First-principles data

With LDA (VWN), we obtain for PtTiS<sub>4</sub> (P2/m, monoclinic) (remark: doubtful) a m<sub>e</sub>* of 0.71 m_e.

Calculations on ordered Ti<sub>0.5</sub>Zr<sub>0.5</sub>N (P-6m2, hexagonal) with GGA-PBE yield an average DOS within approximately ±0.2 eV of the Fermi level of 0.599 states/eV per atom, a Fermi velocity averaged over the Fermi surface of 2.841 10⁵ m/s, a spin polarization near E<sub>F</sub> of 24.24 % and a maximum local spin moment of 0.343 Bohr magnetons.